Computed values

GGA-PBE predicts that a film with its surfaces parallel to the (001) planes of CuNi3Sn2 (~13 Å thick ({001} of the parent tetragonal lattice), outermost Sn replaced by Al) has a mean distance to the nearest neighbour of 2.485 Å, a height between the outermost atoms of 9.788 Å and a distance from a replaced site to the nearest atom of the rest of the film of 2.462 Å.
DFT-LDA predicts that ScInAl2O6 (R3) has an energy of mixing from InAlO3 and ScAlO3 in the R32 structure of -0.319 meV/atom.